First-principles data

[rev-vdW-DF2 on r²SCAN+rVV10 geometries] a-GeSe, reaction Ge-Ge + CH3OH → Ge-OCH3 + H-Ge of one molecule with one Ge-Ge bond, local geometry of one site picked for a low-lying saddle point: 2.55 Å bond from the attacked Ge (bound to 1 Se, 3 Ge) to the leaving Ge (bound to 3 Se, 1 Ge, angles to the bond 110°, 110° and 127°) (remark: not checked against measurements; a learned potential made the glass; other bonds change too): initial-state energy (molecule next to the bond) referenced to the free gas and the bare glass = 0.60 eV
[PBE0-D3(BJ) on r²SCAN+rVV10 geometries] porous organosilicate glass (SiCOH) with two methyl groups to three Si (modelled as Si27C18O45H54), reaction Si-O + CH3OH → Si-OCH3 + H-O of one molecule with one Si-O bond, at one 1.63 Å bond picked for a low product, with the attacked Si bonded to 3 O and 1 C, and the leaving O to 2 Si at an angle of 138° to the bond (remark: not checked against measurements; the glass is a bond-switching model): initial-state energy (molecule next to the bond) referenced to the free gas and the bare glass = -0.40 eV
[r²SCAN+rVV10] a-Al2SiO5, reaction Al-O + NH3 → Al-NH2 + H-O of one molecule with one Al-O bond, one typical site with d(Al–O) = 1.8 Å, CN(attacked Al) = 4 O, CN(leaving O) = 1 Si + 2 Al, angles at O = 92° and 138° to this bond (remark: not checked against measurements; a learned potential made the glass; other bonds change too; the search is unsure in glasses with a metal): initial-state energy (molecule next to the bond) referenced to the free gas and the bare glass = -0.16 eV
[rev-vdW-DF2 on r²SCAN+rVV10 geometries] hydrogenated amorphous silicon carbide (SiC:H) with 42% H (modelled as Si40C44H60), reaction Si-CH3 + HBr → Si-Br + CH4 of one molecule with one Si-CH3 bond, at one 1.89 Å bond picked as typical, with the attacked Si bonded to 3 C and 1 Si, and the leaving C to 3 H and 1 Si at angles of 107°, 107° and 119° to the bond (remark: not checked against measurements; the glass is a bond-switching model): initial-state energy (molecule next to the bond) referenced to the free gas and the bare glass = -0.58 eV
[r²SCAN+rVV10] a-ZrSiO4, reaction Si-O + NH3 → Si-NH2 + H-O of one molecule with one Si-O bond, one representative site: d(Si–O) = 1.64 Å, attacked Si neighbors 4 O, leaving O neighbors 1 Si + 2 Zr, ∠Si–O–X = 113°, 132° from this bond (remark: not checked against measurements; a learned potential made the glass; other bonds change too; the search is unsure in glasses with a metal): initial-state energy (molecule next to the bond) referenced to the free gas and the bare glass = -1.24 eV
[r²SCAN+rVV10] a-La2Si2O7, reaction La-O + CH3OH → La-OCH3 + H-O of one molecule with one La-O bond, attack at La in 8-fold O coordination, breaking a typical 2.64 Å bond to O, which has 1 Si and 3 La nearest neighbors and bond angles of 94°, 98° and 113° with that bond (remark: not checked against measurements; a learned potential made the glass; other bonds change too; the search is unsure in glasses with a metal): initial-state energy (molecule next to the bond) referenced to the free gas and the bare glass = 0.69 eV
[r²SCAN+rVV10] amorphous silicon oxyfluoride (SiOF) whose F atomic fraction is 7% (represented by Si36F8O68), reaction Si-O + HBr → Si-Br + H-O of one molecule with one Si-O bond, for a single 1.62 Å bond selected for its low transition-state energy, attacked Si coordinated by 1 F and 3 O, leaving O by 2 Si, Si–O–Si angle 122° (remark: not checked against measurements; the glass is a bond-switching model): initial-state energy (molecule next to the bond) referenced to the free gas and the bare glass = 0.04 eV